| crystal | space group | functional | result |
|---|---|---|---|
| Nb₆IrAl | No. 200 | DFT (r2SCAN) | enthalpy of formation -0.38 eV per atom |
| Mg8Zn2Al | Immm | DFT (r2SCAN) | bare conduction-electron plasma energy E_p 5.90 eV; smallest principal value of unscreened ħω_p 5.63 eV; lowest plasmon frequency 11.55 eV; −ε′/ε″ (633 nm) 1.3; fraction of incident sunlight absorbed by an opaque specimen 20 %; visible light transmittance of a 10 nm film 14 % |
| silver orthotellurate | No. 148 | DFT (r2SCAN) | calculated lowest direct bandgap including spin-orbit interaction 0.95 eV |
| LaNdAl₂O₆ | No. 44 | DFT (r2SCAN) | splitting of the top two valence bands 0.02 eV |
| La2PdAu | P21/m | DFT (r2SCAN) | atomic volume 26.7 Å3/atom |
| RaPd₂S₄ | No. 11 | DFT (r2SCAN) | Pd 4d orbital occupancy per atom 8.9; palladium 4d band centre (filled states only, valence band top at zero) -2.50 eV; S 3p orbital occupancy per atom 4.6; sulfur 3p band centre (filled states only, valence band top at zero) -3.05 eV |
| Rb₂NaFeO₄ | No. 5 | r²SCAN+U | effective electron mass at 15° to the a direction 13 mₑ; electron effective mass at 15° from c* 28 mₑ; effective mass of electrons along the crystallographic b axis 28 mₑ |
| C₁₁H₁₂N₂S | No. 2 | r²SCAN+rVV10 | calculated energy gap 3.60 eV |